First-principles data

A freestanding sheet of Ga2SeS (R3m, rhombohedral) (2-layer-thick film) was studied in HSE06@PBE, where its calculated smallest direct gap equals 2.370 eV.

Neutral Cd_Mg (site 1 of 3) in Mg3Cd3SeTe5 (P3m1, trigonal) (calculated in a cell of 36 atoms) was studied in r2SCAN, where its mean outward shift of the defect site's first shell of neighbours equals 0.043 Å and its largest shift of a host atom equals 0.057 Å.

Within r²SCAN+D3(BJ), orthorhombic SiP (Cmc2_1, orthorhombic) is found to have a hole mass (harmonic mean over directions) of 0.786 m_e.

Within PBE, Bi2Te2Se (R-3m) is found to have a calculated band gap of 0.00 eV. Experiment gives Bi2Te2Se (R-3m) a band gap of 0.29 eV (maximum of Bi2Te3-Bi2Se3 alloy series, near this composition).

The (001) surface of HfNi4As2 (P42/mnm) (5.6 Å film) was studied in PBE, where its calculated band gap equals 0.00 eV.

LaYTa2O8 (C2, monoclinic) was studied in PW91, where its calculated widest gap near the Fermi level equals 3.962 eV and its calculated gap between filled and empty levels equals 3.962 eV.

Within PBEsol, the (11-20) TiSi3C4 surface (P3m1, trigonal) (4.7 Å thick) is found to have a work function of 4.65 eV.

Hf2ZrTi3H6 (Pm, monoclinic) was studied in SevenNet-l3i5 (machine-learned potential), where its energy of formation equals -0.42 eV/atom.

Within PBE, Ti substituting for Hf in BaHfAl4 (F-43m) (1 in 4) is found to have a spin polarisation near the Fermi level of 6.57 %.

MgZn3F8 (Immm, orthorhombic) was studied in PBEsol, where its transverse speed of sound in a polycrystal equals 2.942 km/s and its elastic Debye temperature equals 436.2 K.

Within PBE, the (100) surface of InGaAl2N4 (I-4) (11.4 Å film) (remark: doubtful: it includes the strain energy of another functional's geometry) is found to have a surface energy of 2.44 J/m2.

Lu2Si4TaNbO16 (P-4m2, tetragonal) was studied in r²SCAN+rVV10, where its hole mass (harmonic mean over directions) equals 2.411 m_e.